First-principles data

HfPtCu in Cmcm, No. 63 (temperature: 1600) was studied in PET-MAD, by classical dynamics at 300 K, where its linear thermal expansion coefficient at room temperature from molecular dynamics with a universal interatomic potential equals 9.9 ppm/K.
Rb2TaSbO6 in C2/m, No. 12 (temperature: 1200) was studied in PET-MAD, by classical dynamics at 300 K, where its linear thermal expansion coefficient at room temperature from molecular dynamics with a universal interatomic potential equals 11.4 ppm/K.
Na2Fe(SO4)2 in C2/c (temperature: 1200) was studied in PET-OMat, by classical dynamics at 300 K, where its linear thermal expansion coefficient at room temperature from molecular dynamics with a universal interatomic potential equals 24.0 ppm/K.
Within PET-MAD, by classical dynamics at 300 K, TlNbWO6 in Ima2, No. 46 (temperature: 1200) is found to have a linear thermal expansion coefficient at room temperature from molecular dynamics with a universal interatomic potential of 2.3 ppm/K.